ordered Co2Ge0.5Si0.5 in Pmn21 by r2SCAN -> computed energy band gap 0.00 eV